Simulation summary

compound & symmetry & theory & ΔH$_{f}$ [eV per atom] \\
\hline
LiY11W12O48 & Cm & r2SCAN+U & -2.84 \\